DFT results

Within HSE06, a pair made of an arsenic-on-gallium antisite and a vacant gallium site in zinc-blende gallium arsenide (charge 0, spin 1/2, about C1 symmetry, nucleus: As with 3 Ga at 2.41 to 2.45 Å, 3.67 Å from the atom with the most spin) (remark: probably depends on the cell's size; the isotropic part lacks core polarization; in a test radical the isotropic part was over 25% off the all-electron value) is found to have an isotropic ⁷⁵As hyperfine coupling a of 106 MHz and an axial ⁷⁵As hyperfine coupling b (A∥ = a + 2b) of 16.0 MHz.